monoclinic AgBi3O6 in P2/m, No. 10 by PBEsol → bulk modulus 87 GPa
orthorhombic Au2CaSrZn in Imm2, No. 44 by PET-OMat-S (machine-learned potential) (remark: without LO-TO splitting) → highest optical phonon frequency at Γ 158 cm-1
trigonal CaGe2MgPd2 in P-3m1, No. 164 by MS2 → near-Fermi-level density of states (DOS, window half-width ≈ 0.2 eV) 0.414 states/eV per atom
tetragonal In5N4Sb in I-4, No. 82 by PBEsol → elastic tensor component C44 55.87 GPa, ν (Hill average) 0.334, empirical Vickers hardness estimate 5.798 GPa, vL (polycrystal) 4.734 km/s, polycrystalline shear wave velocity 2.362 km/s, elastic-constant Debye temperature TD 300.3 K
orthorhombic Se2Te in Fdd2, No. 43 by HSE06 → calculated bandgap energy 0.54 eV
cubic BaO8SrY4 in F-43m, No. 216 by r²SCAN → reciprocal of the direction-averaged inverse hole effective mass 1.605 m0, highest phonon frequency at q = 0 for the cell used in the calculation 569.1 cm-1, formation energy referenced to the Fd-3m phases of BaY2O4 and SrY2O4 2.938 meV atom⁻¹
triclinic AlBIn2P2Sb2 in P1, No. 1 by r²SCAN → average volume per atom 23.9 Å3/atom
rhombohedral Al5As2N2Sb in R3m, No. 160 by PBEsol → lowest ω_opt(Γ) (< 0 if imaginary) 39.24 cm-1